DFT results

Formula & Symmetry & Method & Result \\
\hline
ZrMn6Si6 & P6/mmm & r2SCAN meta-GGA & nearest neighbours (Si–Si) 2.43 Å; nearest neighbours (Mn–Si) 2.44 Å; nearest neighbours (Zr–Si) 2.72 Å \\
CeRu3Si2 & P6/mmm & r2SCAN meta-GGA & nearest neighbours (Ru–Si) 2.39 Å; nearest neighbours (Ce–Si) 3.29 Å \\
rhombohedral B2 Rh3 & R$\bar{3}$c & r2SCAN meta-GGA & nearest neighbours (Rh–B) 2.08 Å \\
tetragonal As4 Ir1 Pt3 Sr2 & P$\bar{4}$m2 & r2SCAN meta-GGA & nearest neighbours (Pt–As) 2.51 Å; nearest neighbours (Ir–As) 2.56 Å; nearest neighbours (Sr–As) 3.31 Å \\
monoclinic Ag2 C1 Y6 & P2$_{1}$/c & r2SCAN meta-GGA & nearest neighbours (Y–C) 2.44 Å; nearest neighbours (Y–Ag) 2.91 Å \\
tetragonal Ba1 Sn2 Zn2 & I4/mmm & r2SCAN meta-GGA & nearest neighbours (Zn–Sn) 2.76 Å; nearest neighbours (Ba–Zn) 3.70 Å \\
rhombohedral Ba1 I8 Pb3 & R$\bar{3}$m & r2SCAN+rVV10 & nearest neighbours (Pb–I) 3.26 Å; nearest neighbours (Ba–I) 3.39 Å \\
FeC3O3Se & P-1 & r2SCAN+rVV10 & nearest neighbours (C–O) 1.14 Å; nearest neighbours (Fe–C) 1.75 Å; nearest neighbours (Se–Se) 2.30 Å \\
monoclinic Mn3 P2 Sc1 & C2/m & r2SCAN meta-GGA & nearest neighbours (Mn–P) 2.21 Å; nearest neighbours (Sc–P) 2.73 Å \\
monoclinic Br8 Ca3 Rb2 & C2/m & r2SCAN+rVV10 & nearest neighbours (Ca–Br) 2.85 Å; nearest neighbours (Rb–Br) 3.35 Å \\
hexagonal H1 I2 Pa1 & P6$_{3}$/mmc & r2SCAN+rVV10 & nearest neighbours (Pa–H) 2.30 Å; nearest neighbours (Pa–I) 3.21 Å \\
tetragonal Al1 Zr2 & I4/mcm & r2SCAN meta-GGA & nearest neighbours (Al–Al) 2.71 Å; nearest neighbours (Zr–Zr) 2.92 Å \\